Calculated properties

the reaction MoHCp(CO)3* → MoH(cyclo[CCHCHCHCH])(CO)3* + H* on Mo(110) precovered with 1.7 (Cp) per nm², 1.75 nm² cell; optB88-vdW//rev-vdW-DF2 (remark: the same calculation in rev-vdW-DF2 missed its lab check on clean surfaces' barriers; an adsorbed state may be short-lived; it may split as it lands; the barrier may be too high, as the path starts above the reactants' lowest state); E_a from the adsorbed reactant 1.82 eV
reaction Rh(cod)(Cp)* → Rh(cyclo[CCHCHCHCH])(cod)* + H* on Rh(211) precovered with 7.3 CO per nm², 1.78 nm² cell, cod: 1,5-cyclooctadiene; r2SCAN+rVV10//rev-vdW-DF2 (remark: the same calculation in rev-vdW-DF2 missed its lab check on clean surfaces' barriers; an adsorbate's ring lies on the surface, and has nearly left its metal; the slab's lower magnetic state isn't used); E_a from the adsorbed reactant 0.96 eV